LiBa2ZnFeN3 [Cc], (111) face / DFT (r2SCAN) / surface energy γ: 0.56 J/m2
RhSbAs [P2_1/c], (001) face / DFT (r2SCAN) / surface energy γ: 1.10 J/m2
RbSbO2 [C2/c], (010) surface / DFT (r2SCAN) / surface energy γ: 0.16 J/m2
NaSr3RuO6 [R-3c], (10-11) surface / DFT (r2SCAN) (remark: may be polar) / surface energy γ: 1.24 J/m2
BaCaSn [Pnma], (100) face / r2SCAN+rVV10 / surface energy γ: 0.67 J/m2
Ti2MnCu [Fm-3m], (110) face, non-spin-polarized / DFT (r2SCAN) / surface energy γ: 2.26 J/m2
Ba2CaSbO5F [I4mm], (101) surface / DFT (r2SCAN) / surface energy γ: 0.99 J/m2
ThAlSi2 [P-3m1], (10-12) face / DFT (r2SCAN) / surface energy γ: 0.95 J/m2
Ta6Cu8Be15 [Fm-3m], (100) surface / DFT (r2SCAN) / surface energy γ: 2.76 J/m2
Rb2InGe4As7 [Cm], (20-1) face / r2SCAN+rVV10 (remark: perhaps lowered by a distortion) / surface energy γ: 0.45 J/m2
Cs2CoF5 [Cmmm], (110) face / DFT (r2SCAN) / surface energy γ: 0.22 J/m2
ZrFe5Si3 [P2_1/m], (100) face / DFT (r2SCAN) / surface energy γ: 2.20 J/m2